Calculated properties

Compound, System, Theory, Remark, Result
a-In₂O₃, "In atom (bonded to 6 O; 2.60 Å from the defect) at interstitial H (charge +1; as a hydroxyl; nearest metals In at 2.5 Å, In at 2.5 Å, In at 2.6 Å, In at 2.7 Å and In at 2.8 Å)", r²SCAN, "such values missed their lab check, which had only other elements; a learned potential made the glass", ¹¹⁵In C_Q -178 MHz; quadrupolar asymmetry 0.55
amorphous In-Ga-Zn-O (In:Ga:Zn = 2:1:1), "In atom (bonded to 6 O; 2.71 Å from the defect) at interstitial H (charge -1; as H on metal; nearest metals In at 1.8 Å, Ga at 2.6 Å, Zn at 2.7 Å, Zn at 2.7 Å and In at 2.7 Å)", HSE06 on r2SCAN geometries, "such values missed their lab check, which had only other elements; a learned potential made the glass; usually not the lowest form at this charge; includes a lasting rearrangement of the glass", ¹¹⁵In C_Q -187 MHz
amorphous In-Ga-Zn oxide (In:Ga:Zn = 10:1:1), "In atom (bonded to 5 O; 3.42 Å from the defect) at interstitial H (charge -1; as a hydroxyl; nearest metals Zn at 2.5 Å, In at 2.6 Å, In at 2.7 Å, In at 3.4 Å and In at 3.6 Å)", r²SCAN, "such values missed their lab check, which had only other elements; a learned potential made the glass; it may ionize in a larger cell; metals trap two of the electrons, and in HSE06 such forms are almost never as stable as charge +1; includes a lasting rearrangement of the glass; the sign means little, as η is near 1", ¹¹⁵In C_Q 260 MHz; quadrupolar asymmetry 0.96
amorphous In-Ga-Zn-O (In:Ga:Zn = 2:1:2), "In atom (bonded to 5 O; to 6 O without the defect; 3.16 Å from the defect) at an O vacancy (charge 0; the missing O was bonded to 2 Ga and 1 Zn; nearest metals Ga at 1.4 Å, Ga at 1.7 Å, Zn at 2.0 Å, Zn at 3.0 Å and In at 3.2 Å)", HSE06 on r2SCAN geometries, "such values missed their lab check, which had only other elements; a learned potential made the glass", ¹¹⁵In C_Q -293 MHz
amorphous In-Ga-Zn-O (In:Ga:Zn = 5:1:3), "In atom (bonded to 5 O; 3.89 Å from the defect) at an O vacancy (charge +2; the missing O was bonded to 4 In; nearest metals In at 2.2 Å, In at 2.4 Å, In at 2.4 Å, In at 2.4 Å and Zn at 3.6 Å)", LAK on r2SCAN geometries, "such values missed their lab check, which had only other elements; a learned potential made the glass; the sign means little, as η is near 1", ¹¹⁵In C_Q 203 MHz
a-InGaO (In:Ga = 2:1), "In atom (with a share of the trapped electrons; neighbours O at 2.17, 2.18 and 2.19 Å; nearest metal In at 2.90 Å; 3.46 Å from the defect) at interstitial H (charge -1; as a hydroxyl; nearest metals Ga at 2.4 Å, In at 2.6 Å, In at 2.6 Å, Ga at 2.8 Å and In at 2.9 Å)", LAK on r2SCAN geometries, "such values missed their lab check, which had only other elements; a learned potential made the glass; metals trap two of the electrons, and in HSE06 such forms are almost never as stable as charge +1", ¹¹⁵In C_Q -342 MHz; quadrupolar asymmetry 0.41
amorphous In-Ga-Zn-O (In:Ga:Zn = 2:2:1), "In atom (with a share of the trapped electrons; neighbours O at 2.14, 2.19, 2.25 and 2.64 Å; nearest metal Zn at 2.62 Å; 3.21 Å from the defect) at interstitial H (charge -1; as a hydroxyl; nearest metals In at 2.6 Å, In at 2.8 Å, In at 2.9 Å, Ga at 3.0 Å and In at 3.1 Å)", r²SCAN, "such values missed their lab check, which had only other elements; a learned potential made the glass; the structure isn't a minimum in HSE06; metals trap two of the electrons, and in HSE06 such forms are almost never as stable as charge +1; includes a lasting rearrangement of the glass", ¹¹⁵In C_Q -351 MHz; quadrupolar asymmetry 0.56
amorphous InGaZnO4 of low density (5.53 g/cm³), "In atom (bonded to 5 O; to 6 O without the defect; 2.56 Å from the defect) at an O vacancy (charge +2; the missing O was bonded to 3 In and 1 Ga; nearest metals Ga at 2.1 Å, In at 2.3 Å, In at 2.6 Å, In at 2.6 Å and Ga at 3.3 Å)", LAK on r2SCAN geometries, "such values missed their lab check, which had only other elements; a learned potential made the glass; includes a lasting rearrangement of the glass", ¹¹⁵In C_Q 121 MHz
amorphous In-Ga-Zn-O (In:Ga:Zn = 1:3:6), "In atom (bonded to 5 O at 2.08 to 2.19 Å), pristine, quenched model 2", LAK on r2SCAN geometries, "such values missed their lab check, which had only other elements; a learned potential made the glass", ¹¹⁵In C_Q 152 MHz
amorphous In-Ga-Zn-O (In:Ga:Zn = 4:1:1), "In atom (with a share of the trapped electrons; neighbours O at 2.04, 2.14, 2.17 and 2.21 Å; nearest metal In at 3.14 Å; 1.96 Å from the defect) at an O vacancy (charge 0; the missing O was bonded to 4 In; nearest metals In at 1.6 Å, In at 2.0 Å, In at 2.2 Å, In at 2.6 Å and Ga at 3.7 Å)", LAK on r2SCAN geometries, "such values missed their lab check, which had only other elements; a learned potential made the glass; it may ionize in a larger cell", ¹¹⁵In C_Q -280 MHz; quadrupolar asymmetry 0.10
a-InZnO (In:Zn = 2:1), "In atom (bonded to 4 O at 2.03 to 2.18 Å), pristine, quenched model 1", r2SCAN with semicore states, "such values missed their lab check, which had only other elements; a learned potential made the glass", ¹¹⁵In C_Q -311 MHz
a-InGaO (In:Ga = 3:1), "In atom (bonded to 6 O; 3.66 Å from the defect) at interstitial H (charge -1; as H on metal; nearest metals In at 1.8 Å, In at 2.0 Å, Ga at 3.3 Å, Ga at 3.4 Å and Ga at 3.5 Å)", LAK on r2SCAN geometries, "such values missed their lab check, which had only other elements; a learned potential made the glass; usually not the lowest form at this charge; includes a lasting rearrangement of the glass", ¹¹⁵In C_Q 186 MHz
amorphous In-Ga-Zn oxide (In:Ga:Zn = 4:2:3), "In atom (neighbours O at 2.05, 2.06, 2.16, 2.25, 2.37 and 2.51 Å; nearest metal Zn at 3.24 Å; 2.63 Å from the defect) at interstitial H (charge +1; as a hydroxyl; nearest metals Ga at 2.5 Å, In at 2.5 Å, In at 2.6 Å, Ga at 2.7 Å and In at 2.8 Å)", LAK on r2SCAN geometries, "such values missed their lab check, which had only other elements; a learned potential made the glass", ¹¹⁵In C_Q -345 MHz; quadrupolar asymmetry 0.71
amorphous In-Ga-Zn-O (In:Ga:Zn = 3:2:1), "In atom (neighbours O at 2.02, 2.16, 2.19, 2.21 and 2.25 Å; nearest metal Ga at 2.96 Å; 2.54 Å from the defect) at an O vacancy (charge +2; the missing O was bonded to 3 In and 1 Ga; nearest metals In at 2.1 Å, In at 2.5 Å, In at 2.5 Å, Ga at 2.8 Å and Ga at 3.7 Å)", HSE06 on r2SCAN geometries, "such values missed their lab check, which had only other elements; a learned potential made the glass", ¹¹⁵In C_Q -352 MHz; quadrupolar asymmetry 0.30
amorphous In-Ga-Zn-O (In:Ga:Zn = 3:1:1), "In atom (bonded to 5 O at 2.09 to 2.21 Å), pristine, quenched model 4", LAK on r2SCAN geometries, "such values missed their lab check, which had only other elements; a learned potential made the glass", ¹¹⁵In C_Q 229 MHz
a-InGaO (In:Ga = 1:1), "In atom (neighbours O at 2.03, 2.12, 2.13, 2.23 and 2.29 Å; nearest metal Ga at 3.09 Å; 2.73 Å from the defect) at interstitial H (charge +1; as a hydroxyl; nearest metals Ga at 2.4 Å, In at 2.7 Å, In at 2.8 Å, Ga at 3.1 Å and Ga at 3.3 Å)", HSE06 on r2SCAN geometries, "such values missed their lab check, which had only other elements; a learned potential made the glass", ¹¹⁵In C_Q -164 MHz; quadrupolar asymmetry 0.60
a-InZnO (In:Zn = 5:1), "In atom (bonded to 5 O; 2.51 Å from the defect) at interstitial H (charge +1; as a hydroxyl; nearest metals In at 2.4 Å, In at 2.5 Å, In at 2.6 Å, In at 2.8 Å and In at 3.3 Å)", LAK on r2SCAN geometries, "such values missed their lab check, which had only other elements; a learned potential made the glass", ¹¹⁵In C_Q 136 MHz
amorphous In-Ga-Zn oxide (In:Ga:Zn = 1:1:4), "In atom (neighbours O at 2.09, 2.12, 2.17, 2.19, 2.35 and 2.46 Å; nearest metal Zn at 2.97 Å; 3.96 Å from the defect) at interstitial H (charge +1; as a hydroxyl; nearest metals Zn at 2.4 Å, Ga at 2.5 Å, Zn at 2.7 Å, Zn at 2.7 Å and Zn at 2.7 Å)", LAK on r2SCAN geometries, "such values missed their lab check, which had only other elements; a learned potential made the glass; includes a lasting rearrangement of the glass", ¹¹⁵In C_Q 279 MHz; quadrupolar asymmetry 0.48
amorphous In-Ga-Zn-O (In:Ga:Zn = 3:1:2), "In atom (bonded to 6 O; 2.69 Å from the defect) at interstitial H (charge -1; as a hydroxyl; nearest metals Zn at 2.3 Å, In at 2.4 Å, In at 2.7 Å, In at 2.8 Å and In at 3.0 Å)", r²SCAN, "such values missed their lab check, which had only other elements; a learned potential made the glass; metals trap two of the electrons, and in HSE06 such forms are almost never as stable as charge +1; includes a lasting rearrangement of the glass; the sign means little, as η is near 1", ¹¹⁵In C_Q -155 MHz; quadrupolar asymmetry 0.92
amorphous In-Ga-Zn-O (In:Ga:Zn = 1:3:2), "In atom (bonded to 5 O; 2.97 Å from the defect) at an O vacancy (charge +2; the missing O was bonded to 2 In and 1 Ga; nearest metals Ga at 2.0 Å, Ga at 2.4 Å, In at 2.4 Å, In at 3.0 Å and Ga at 3.0 Å)", r²SCAN, "such values missed their lab check, which had only other elements; a learned potential made the glass; includes a lasting rearrangement of the glass", ¹¹⁵In C_Q -187 MHz; quadrupolar asymmetry 0.57
a-InZnO (In:Zn = 1:1), "In atom (bonded to 6 O at 2.09 to 2.28 Å), pristine, quenched model 3", r2SCAN with semicore states, "such values missed their lab check, which had only other elements; a learned potential made the glass; the sign means little, as η is near 1", ¹¹⁵In C_Q -139 MHz
amorphous In-Ga-Zn-O (In:Ga:Zn = 1:2:1), "In atom (neighbours O at 2.04, 2.07, 2.12, 2.15 and 2.18 Å; nearest metal In at 3.14 Å; 2.37 Å from the defect) at an O vacancy (charge +2; the missing O was bonded to 2 In and 1 Ga; nearest metals In at 2.4 Å, Ga at 2.6 Å, Ga at 2.8 Å, In at 3.0 Å and Ga at 3.2 Å)", r²SCAN, "such values missed their lab check, which had only other elements; a learned potential made the glass", ¹¹⁵In C_Q -195 MHz; quadrupolar asymmetry 0.84